Calculated properties

crystal; space group; system; theory; remark; low-frequency dielectric constant; lab value
Al3GaP2As2; Amm2; -; r²SCAN; -; 10; -
TaAg3SSe3; R3m; -2.25% biaxial strain in (0001), no Poisson relaxation; GGA-PBEsol; -; 6; -
TiGe2O6; P-31m; -; r2SCAN+D3(BJ); -; 32; -
LaYCu2O4; P-3m1; -; GGA-PBEsol; -; 12; -
alpha-tellurium dioxide; P4_12_12; -3% biaxial strain in (110), no Poisson relaxation; r²SCAN; -; 24; unstrained TeO2 (P41212): static permittivity 23.44 (single crystal)
Hf3SrBaS8; Cm; -; GGA-PBEsol; -; 20; -
ordered Ga0.5Al0.5P0.25As0.75; Fmm2; -0.75% biaxial strain parallel to (001); GGA-PBEsol; doubtful; 13; -
Na4Be4AsP3; I4mm; at 6 GPa; r²SCAN; -; 11; -
gallium tantalate; Cmmm; -; GGA-PBEsol; -; 40; -
Ba2BeN2; I4/mmm; -; r²SCAN; doubtful; 35; -
Ca3Sc2O6; I4/mmm; on the lattice of Ca3Al2O6; GGA-PBEsol; -; 70; -
La2Hf2O7; C2/m; -; r2SCAN+D3(BJ)-ATM; -; 11; La2Hf2O7 (amorphous): static permittivity 18 (approximate, MBD film on Si)